Calculated properties

According to r2SCAN meta-GGA, SnPt2Se6 [P-3m1] (remark: doubtful: it includes the strain energy of another functional's geometry) has an enthalpy of formation of -0.42 eV per atom.
According to DFT (PBE), barium silver zirconium telluride (BaAg₂ZrTe₄) [Cmm2] has an enthalpy of formation of -0.75 eV per atom.
According to DFT (PBE), ZnCdSeTe [I4̄m2] has an enthalpy of formation of -0.53 eV per atom.
At the DFT-LDA level, tin molybdenum sulfide (SnMo₃S₈) [Imm2] shows an enthalpy of formation of -0.82 eV per atom.
According to r2SCAN meta-GGA, YSc3AlN5 [Cm] has an enthalpy of formation of -1.89 eV per atom.
At the MACE-MPA-0 (machine-learned potential) level, Y2Pb2O7 [Fd-3m] shows an enthalpy of formation of -1.99 eV per atom.
According to DFT (PBEsol), AlB3N4 [Pmm2] (remark: doubtful: it includes the strain energy of another functional's geometry) has an enthalpy of formation of -0.89 eV per atom.
At the DFT-LDA level, yttrium scandium indium nitride (YSc₂InN₄) [P4/mmm] shows an enthalpy of formation of -1.61 eV per atom.